Simulation summary

Q: What does r2SCAN meta-GGA give for CuInSnS₄ (space group Imma)?
A: The cell volume per atom is 20.8 A^3/atom.

Q: What does r2SCAN meta-GGA give for MgIrO₄ (space group P2₁/c)?
A: The cell volume per atom is 10.8 A^3/atom.